Simulation summary

According to r2SCAN+rVV10, the (001) surface of Zr6Mn7 in C2/m has a work function φ of 3.5 eV.
According to r²SCAN, SrAg2SiS4 in I222 has a bulk elastic modulus of 51 GPa.
At the HSE06 level, MgHg4Te5 in I-4 (temperature: 300) shows a lattice thermal cond. κ_latt ∥ c (T = 300 K, HSE06, Boltzmann eq.) of 1.03 W/m-K.
At the r2SCAN0 level, GaSiO3 in I41/a shows a cell volume per atom of 16 Å3/atom.
According to strained cells' levels (r2SCAN, without spin-orbit coupling), ordered Mg0.75Cd0.25Te in P-4m2 (temperature: 600, bands: hse06, carriers: electrons, doping: 19) has an electron deformation potential of 3.7 eV.
At the PBEsol, with HSE06's band energies level, Cu2CdSiSe2S2 in C2 shows an acoustic phonon contribution to electron resistivity (to the nearest 5%) of 0.00 %, a τm (electrons) of 67 fs, a mobility of electrons along the most favourable axis, calculated with full matrix elements of 660 cm2/V·s, a magnitude of the thermoelectric power α for electron doping of 10¹⁸ cm⁻³ within that model of 250 uV/K, an electron density-of-states effective mass (HSE06) of 0.18 m_0 and an n-type weighted mobility μn(md*/m0)^(3/2) of 48 cm2/V·s.
At the r2SCAN, averaged at 300 K, over all directions level, β-gallium oxide shows a direction-averaged hole mass of 3.52 m_0.
At the r²SCAN level, Lu(SeO3)F in P-1 shows a ρ of 5.73 g/cc, a formation energy with respect to competing phases of 1 meV/atom and an atomization energy per atom of 5.25 eV atom⁻¹.